{"formula": "Al₃As₂BP₂", "sg": "Pm", "xc": "SevenNet-0 (machine-learned potential)", "shear modulus (VRH average) [GPa]": 34.46, "modulus of elasticity (Hill average) [GPa]": 90.67, "ν (Hill average)": 0.316, "HV (empirical estimate) [GPa]": 5.204, "polycrystalline longitudinal elastic wave velocity vl [km/s]": 6.277, "polycrystalline shear wave velocity [km/s]": 3.258}
{"formula": "Cu3Au-type Ir₃Sc", "xc": "PET-OMat-S (machine-learned potential)", "shear modulus (VRH average) [GPa]": 106.0, "modulus of elasticity (Hill average) [GPa]": 273.9, "elastic stiffness coefficient c11 [GPa]": 309.6, "elastic stiffness coefficient c12 [GPa]": 173.6, "elastic stiffness coefficient c44 [GPa]": 142.8, "ν (Hill average)": 0.291}
{"formula": "CuLiSe", "sg": "P6₃/mmc", "xc": "DFT (PBEsol)", "shear modulus (VRH average) [GPa]": 17.45, "modulus of elasticity (Hill average) [GPa]": 47.03, "elastic stiffness coefficient c11 [GPa]": 140.4, "elastic stiffness coefficient c12 [GPa]": 95.11, "elastic stiffness coefficient c13 [GPa]": 23.32}
{"formula": "AuCoIn", "sg": "Imma", "xc": "PET-OMat-S (machine-learned potential)", "shear modulus (VRH average) [GPa]": 43.00, "modulus of elasticity (Hill average) [GPa]": 112.0, "ν (Hill average)": 0.302, "polycrystalline longitudinal elastic wave velocity vl [km/s]": 3.730, "polycrystalline shear wave velocity [km/s]": 1.986, "Debye temperature from elastic constants [K]": 248.4}
{"formula": "CaFeOsP₂", "sg": "I4̄m2", "xc": "MACE-MPA-0 (machine-learned potential)", "shear modulus (VRH average) [GPa]": 60.89, "modulus of elasticity (Hill average) [GPa]": 148.1, "elastic stiffness coefficient c11 [GPa]": 204.5, "elastic stiffness coefficient c12 [GPa]": 59.74, "elastic stiffness coefficient c13 [GPa]": 49.75, "elastic stiffness coefficient c33 [GPa]": 102.5}
{"formula": "LaLi₂S₄Y", "sg": "I4̄m2", "xc": "DFT (PBEsol)", "shear modulus (VRH average) [GPa]": 27.99, "modulus of elasticity (Hill average) [GPa]": 71.38, "elastic stiffness coefficient c11 [GPa]": 138.0, "elastic stiffness coefficient c12 [GPa]": 41.60, "elastic stiffness coefficient c13 [GPa]": 28.56}
{"formula": "GaNb", "sg": "Pnma", "xc": "r2SCAN meta-GGA", "shear modulus (VRH average) [GPa]": 93.83, "modulus of elasticity (Hill average) [GPa]": 237.2, "ν (Hill average)": 0.264, "polycrystalline longitudinal elastic wave velocity vl [km/s]": 5.987, "polycrystalline shear wave velocity [km/s]": 3.391, "Debye temperature from elastic constants [K]": 440.6}
{"formula": "Ni5Au3", "sg": "Cmmm", "xc": "EAM (force field)", "shear modulus (VRH average) [GPa]": 35.25, "modulus of elasticity (Hill average) [GPa]": 97.11, "ν (Hill average)": 0.377, "polycrystalline longitudinal elastic wave velocity vl [km/s]": 3.599, "polycrystalline shear wave velocity [km/s]": 1.597, "Debye temperature from elastic constants [K]": 226.6}
{"formula": "Zn2In2N2SO", "sg": "Pm", "xc": "DFT (PBEsol)", "shear modulus (VRH average) [GPa]": 37.02, "modulus of elasticity (Hill average) [GPa]": 99.77, "ν (Hill average)": 0.347, "polycrystalline longitudinal elastic wave velocity vl [km/s]": 5.217, "polycrystalline shear wave velocity [km/s]": 2.522, "Debye temperature from elastic constants [K]": 338.0}
{"formula": "AuInSe2", "sg": "R-3m", "xc": "r2SCAN meta-GGA", "shear modulus (VRH average) [GPa]": 9.82, "modulus of elasticity (Hill average) [GPa]": 27.82, "elastic stiffness coefficient c11 [GPa]": 63.31, "elastic stiffness coefficient c12 [GPa]": 30.32, "elastic stiffness coefficient c13 [GPa]": 44.36}
{"formula": "GeMgS₂", "sg": "P4/mmm", "xc": "r2SCAN meta-GGA", "shear modulus (VRH average) [GPa]": 52.25, "modulus of elasticity (Hill average) [GPa]": 126.8, "elastic stiffness coefficient c11 [GPa]": 144.8, "elastic stiffness coefficient c12 [GPa]": 52.67, "elastic stiffness coefficient c13 [GPa]": 24.92, "elastic stiffness coefficient c33 [GPa]": 169.1}
{"formula": "Ag₇Au₂", "sg": "I4/mmm", "xc": "EAM (force field)", "shear modulus (VRH average) [GPa]": 32.01, "modulus of elasticity (Hill average) [GPa]": 87.54, "elastic stiffness coefficient c11 [GPa]": 171.8, "elastic stiffness coefficient c12 [GPa]": 68.63, "elastic stiffness coefficient c13 [GPa]": 96.73, "elastic stiffness coefficient c33 [GPa]": 126.1}
{"formula": "NaPZn", "sg": "P6̄m2", "xc": "PET-MAD-S 1.6 (machine-learned potential)", "shear modulus (VRH average) [GPa]": 24.49, "modulus of elasticity (Hill average) [GPa]": 61.79, "elastic stiffness coefficient c11 [GPa]": 150.9, "elastic stiffness coefficient c12 [GPa]": 48.66, "elastic stiffness coefficient c13 [GPa]": 3.42, "elastic stiffness coefficient c33 [GPa]": 50.11}
{"formula": "Sc2SbS", "sg": "R-3m", "xc": "MACE-MPA-0 (machine-learned potential)", "shear modulus (VRH average) [GPa]": 44.43, "modulus of elasticity (Hill average) [GPa]": 110.0, "elastic stiffness coefficient c11 [GPa]": 113.2, "elastic stiffness coefficient c12 [GPa]": 32.07, "elastic stiffness coefficient c13 [GPa]": 53.51, "elastic stiffness coefficient c33 [GPa]": 133.3}
{"formula": "Ag₄Au₄Ge", "sg": "I4/mmm", "xc": "MACE-MPA-0 (machine-learned potential)", "shear modulus (VRH average) [GPa]": 17.97, "modulus of elasticity (Hill average) [GPa]": 50.69, "elastic stiffness coefficient c11 [GPa]": 116.7, "elastic stiffness coefficient c12 [GPa]": 75.62, "elastic stiffness coefficient c13 [GPa]": 90.46, "elastic stiffness coefficient c33 [GPa]": 107.0}
{"formula": "C₁₆H₂₂Br₆F₂Sb₂Sn", "sg": "P1̄", "xc": "SevenNet-l3i5+D3(BJ) (machine-learned potential)", "shear modulus (VRH average) [GPa]": 4.12, "modulus of elasticity (Hill average) [GPa]": 10.96, "ν (Hill average)": 0.329}
{"formula": "Sn4Se5S3", "sg": "Pm", "xc": "rVV10", "shear modulus (VRH average) [GPa]": 17.81, "modulus of elasticity (Hill average) [GPa]": 45.38, "ν (Hill average)": 0.274}
{"formula": "Mg2IrO4", "sg": "P2/m", "xc": "SevenNet-0 (machine-learned potential)", "shear modulus (VRH average) [GPa]": 60.10, "modulus of elasticity (Hill average) [GPa]": 155.0, "ν (Hill average)": 0.289, "polycrystalline longitudinal elastic wave velocity vl [km/s]": 5.542, "polycrystalline shear wave velocity [km/s]": 3.018, "Debye temperature from elastic constants [K]": 451.2}
{"formula": "Al₃ErPt₄Sr₂", "sg": "P4̄m2", "xc": "PET-OMat-S (machine-learned potential)", "shear modulus (VRH average) [GPa]": 23.48, "modulus of elasticity (Hill average) [GPa]": 64.33, "elastic stiffness coefficient c11 [GPa]": 111.7, "elastic stiffness coefficient c12 [GPa]": 57.90, "elastic stiffness coefficient c13 [GPa]": 70.73, "elastic stiffness coefficient c33 [GPa]": 125.8}
{"formula": "Lu6TaO12", "sg": "R-3", "xc": "MACE-MPA-0 (machine-learned potential)", "shear modulus (VRH average) [GPa]": 69.43, "modulus of elasticity (Hill average) [GPa]": 181.3, "elastic stiffness coefficient c11 [GPa]": 243.0, "elastic stiffness coefficient c12 [GPa]": 114.6, "elastic stiffness coefficient c13 [GPa]": 99.98, "elastic stiffness coefficient c33 [GPa]": 288.6}
{"formula": "NbRuN", "sg": "P4/nmm", "xc": "MACE-MPA-0 (machine-learned potential)", "shear modulus (VRH average) [GPa]": 89.78, "modulus of elasticity (Hill average) [GPa]": 243.4, "elastic stiffness coefficient c11 [GPa]": 395.7, "elastic stiffness coefficient c12 [GPa]": 223.4, "elastic stiffness coefficient c13 [GPa]": 243.1, "elastic stiffness coefficient c33 [GPa]": 328.8}
{"formula": "B₄Rh₂Ta", "sg": "Immm", "case": "on the lattice of TaCo2B4", "xc": "SevenNet-0 (machine-learned potential)", "shear modulus (VRH average) [GPa]": 78.63, "modulus of elasticity (Hill average) [GPa]": 223.4, "ν (Hill average)": 0.421, "polycrystalline longitudinal elastic wave velocity vl [km/s]": 6.973, "polycrystalline shear wave velocity [km/s]": 2.579, "Debye temperature from elastic constants [K]": 425.0}
{"formula": "Ga5B2P4Sb3", "sg": "R3m", "xc": "MACE-MPA-0 (machine-learned potential)", "shear modulus (VRH average) [GPa]": 34.84, "modulus of elasticity (Hill average) [GPa]": 90.21, "elastic stiffness coefficient c11 [GPa]": 123.0, "elastic stiffness coefficient c12 [GPa]": 45.37, "elastic stiffness coefficient c13 [GPa]": 45.82, "elastic stiffness coefficient c33 [GPa]": 140.4}
{"formula": "B₂CdO₄", "sg": "Cccm", "xc": "DFT (PBEsol)", "shear modulus (VRH average) [GPa]": 58.12, "modulus of elasticity (Hill average) [GPa]": 151.8, "median of the energy distribution of optical transitions [eV]": 11.49, "ν (Hill average)": 0.306, "polycrystalline longitudinal elastic wave velocity vl [km/s]": 6.454}
{"formula": "Al₃CTi₅", "sg": "P6₃/mcm", "xc": "PET-OMAD-S (machine-learned potential)", "shear modulus (VRH average) [GPa]": 64.84, "modulus of elasticity (Hill average) [GPa]": 162.1, "elastic stiffness coefficient c11 [GPa]": 212.4, "elastic stiffness coefficient c12 [GPa]": 55.19, "elastic stiffness coefficient c13 [GPa]": 75.92, "elastic stiffness coefficient c33 [GPa]": 142.5}
{"formula": "S₂Sc", "sg": "C2/m", "xc": "r2SCAN meta-GGA", "shear modulus (VRH average) [GPa]": 40.42, "modulus of elasticity (Hill average) [GPa]": 104.5, "ν (Hill average)": 0.293, "polycrystalline longitudinal elastic wave velocity vl [km/s]": 6.705, "polycrystalline shear wave velocity [km/s]": 3.629}
{"formula": "Ni₂O₇Y₂", "sg": "Fd3̄m", "xc": "PET-OMAD-S (machine-learned potential)", "shear modulus (VRH average) [GPa]": 101.3, "modulus of elasticity (Hill average) [GPa]": 260.3, "elastic stiffness coefficient c11 [GPa]": 320.6, "elastic stiffness coefficient c12 [GPa]": 141.8, "elastic stiffness coefficient c44 [GPa]": 110.1, "ν (Hill average)": 0.285}
{"formula": "O₂Sn", "sg": "I4̄2d", "expt.": "O2Sn (P42/mnm): Young's modulus = 236 GPa (298 K); O2Sn (cassiterite (rutile structure), P42/mnm): shear modulus = 101.8 GPa (298 K, isotropic average)", "xc": "r2SCAN meta-GGA", "shear modulus (VRH average) [GPa]": 5.84, "modulus of elasticity (Hill average) [GPa]": 15.28, "elastic stiffness coefficient c11 [GPa]": 33.81, "elastic stiffness coefficient c12 [GPa]": 0.83, "elastic stiffness coefficient c13 [GPa]": 10.53}
{"formula": "AgF₂H", "sg": "P6₃/mmc", "xc": "Hartree-Fock", "shear modulus (VRH average) [GPa]": 6.40, "modulus of elasticity (Hill average) [GPa]": 17.86, "elastic stiffness coefficient c11 [GPa]": 34.84, "elastic stiffness coefficient c12 [GPa]": 20.74, "elastic stiffness coefficient c13 [GPa]": 23.77}
{"formula": "AsITe", "sg": "P2₁/m", "xc": "rev-vdW-DF2", "shear modulus (VRH average) [GPa]": 10.78, "modulus of elasticity (Hill average) [GPa]": 27.57, "relative total energy (P3m1 phase taken as zero) [meV/atom]": 3.02, "ν (Hill average)": 0.278, "directionally averaged hole effective mass (harmonic mean) [m_0]": 0.494}
{"formula": "Bi4Sb2Se9", "sg": "Cm", "xc": "PET-OMat-S+D3(BJ) (machine-learned potential)", "shear modulus (VRH average) [GPa]": 19.23, "modulus of elasticity (Hill average) [GPa]": 49.41, "ν (Hill average)": 0.285}
{"formula": "C₂HfV₂", "sg": "C2", "xc": "PET-OMAD-S (machine-learned potential)", "shear modulus (VRH average) [GPa]": 121.5, "modulus of elasticity (Hill average) [GPa]": 301.2, "largest normal-mode wavenumber at the simulation cell's Brillouin-zone center [cm^-1]": 769.4, "relative energy vs. Immm ordering [meV/atom]": 124.0, "ν (Hill average)": 0.239, "polycrystalline longitudinal elastic wave velocity vl [km/s]": 6.406}